Simulation summary

With PBE+U, we obtain for the (101) surface plane of copper(II) oxide (CuO) [P4₂/mmc] (10.2 Å thick film) an average DOS within approximately ±0.2 eV of the Fermi level of 0.514 states/eV per atom.

Calculations on Ga substituting for Ge (next to 3 Ge and 1 Si) in GeSi2 [P3m1] (1 in 12) with LDA yield a unit-cell edge length a of 3.846 angstrom, a length of lattice vector c of 19.21 angstrom, an average distance from the dopant site to its 4 nearest neighbors of 2.389 angstrom and a relative change in volume per atom of -0.011 %.

Calculations on the (001) surface plane of monoclinic zirconium oxide [P2₁/c] (5.2 Å thick film) with LDA yield an EA of 3.68 eV. When ZrO2 (phase not stated) is measured, the electron affinity is 2.4 eV.

With PBEsol, we obtain for an iron atom occupying a magnesium lattice site in zinc-blende magnesium selenide (on 1 of 27 sublattice sites) a net spin magnetisation per cell of 4.001 μ_B and a highest spin magnetic moment among all atomic sites of 3.270 μ_B.

Calculations on the (110) surface plane of rock-salt scandium mononitride (16.0 Å thick film) with CHGNet 0.3.0 (machine-learned potential) yield a surface energy γ of 1.51 J m-2.

Calculations on a magnesium atom occupying a silver lattice site in LiAg₃Cl₄ (lithium silver chloride) [P-43m] (dopant: Mg, 8.33%) with LDA yield a computed maximum gap around the Fermi energy of 1.520 eV and a computed gap between the highest occupied and lowest unoccupied levels of 0.000 eV.

With PBEsol, we obtain for a germanium atom occupying an aluminum lattice site in yttrium monoaluminate (YAlO₃) [R32] (on 1 of 8 sublattice sites) a net spin magnetisation per cell of 1 μ_B and a highest spin magnetic moment among all atomic sites of 0.185 μ_B.

Calculations on the (010) surface plane of Al₃P₂As [Imm2] (17.6 Å thick film) with PBE yield a VBM depth below vacuum of 5.47 eV.